Calculated properties

## Zr3TaFe4 (P4/mmm)
r2SCAN results
DOS(EF) (with SOC): 0.48 per eV per atom
SOC-corrected cohesive energy: 5.37 eV atom⁻¹

## Ba2Ir3Sn5 (Ibam)
r2SCAN results
DOS(EF) (with SOC): 0.48 per eV per atom

## ZnIrSc4 (F-43m)
r2SCAN results
DOS(EF) (with SOC): 0.89 per eV per atom
SOC-corrected cohesive energy: 4.53 eV atom⁻¹

## PtSr6Sb2 (P-62m)
r²SCAN+rVV10 results
DOS(EF) (with SOC): 0.34 per eV per atom